Calculated properties

Calculations on V2Nb2CN3 (Pmm2) with DFT-PBEsol yield a density of states within about 0.2 eV of the Fermi level of 0.493 states/eV per atom, a shear modulus (Hill average) of 212.8 GPa, a Young's modulus (Hill average) of 524.2 GPa, a Poisson's ratio (Hill average) of 0.232, a longitudinal speed of sound in a polycrystal of 9.122 km/s and a transverse speed of sound in a polycrystal of 5.391 km/s. Calculations on Ti2Ir3RhSn2 (C222) with DFT-r2SCAN yield a mean distance from Ir to its 12 nearest neighbours of 2.815 Å. Calculations on In2AlGaSe4 (P1) with DFT-HSE06 yield a hole mass (harmonic mean over directions) of 0.361 m_e and an energy of mixing from InAlSe2 and InGaSe2 in the P-1 structure of 1.295 meV/atom. Calculations on Nb2WSi6 (C222) (at the lattice parameters of V2WSi6) with DFT-PBEsol yield a density of states within about 0.2 eV of the Fermi level of 0.314 states/eV per atom. Calculations on Au2GaAlSe4 (I-42m) with rMS-RPBEl yield a formation energy of -0.3 eV/atom. With PET-MAD-S 1.6 (machine-learned potential), we obtain for Ca3Ag2Zn (Cmmm) a bulk modulus of 41 GPa. Calculations on RuNiZn2 (P4/mmm) (at the lattice parameters of FeNiZn2) with DFT-PBEsol (remark: without LO-TO splitting) yield a highest zone-center phonon of 291 cm-1. Calculations on NaGaSeTe (I212121) with DFT-PBEsol yield a hole mass (harmonic mean over directions) of 0.389 m_e, a shear modulus (Hill average) of 6.31 GPa, a Young's modulus (Hill average) of 17.39 GPa, a Poisson's ratio (Hill average) of 0.379 and a longitudinal speed of sound in a polycrystal of 2.754 km/s.